Simulation summary

With the RPA on formation and cohesion (on r²SCAN's orbitals), we obtain for SrSn3 (I4/mmm) a RPA atomization energy per atom of 3.30 eV atom⁻¹. Calculations on wurtzite HgS (P6$_{3}$mc) with PBEsol yield a modulus of rigidity (G) of 16 GPa and an elastic modulus (E) of 43 GPa. Calculations on NaSi (C2/c) with diffusion Monte Carlo on cohesion (with LDA's fixed nodes, against r²SCAN+rVV10) yield a DMC correction to E$_{coh}$ of -0.13 eV atom⁻¹. With HSE06, we obtain for V$_{2}$OF$_{5}$ (P1) a V/N of 13 Å3/atom.